Task: estimate the r2SCAN result for an O atom (bonded to 1 Ga and 3 Zn; 2.72 Å from the defect) at an O vacancy holding one H (charge +1; as H on metal; the missing O was bonded to 1 Ga and 3 Zn; nearest metals Ga at 1.8 Å, Zn at 1.9 Å, Zn at 2.9 Å, Zn at 3.1 Å and Ga at 3.3 Å) in amorphous InGaZnO<sub>4</sub> generated with a cooling rate of 3 K/ps (remark: not checked against measurements; a learned potential made the glass; includes a lasting rearrangement of the glass; without the cell's charged background, about 0.2 eV higher per unit of positive charge; with the core hole its sign may differ).
Answer: ΔE<sub>B</sub>(O 1s, initial state) with respect to the pristine-film O average 0.13 eV and change in the atom's initial-state O 1s binding energy on introducing the defect 0.01 eV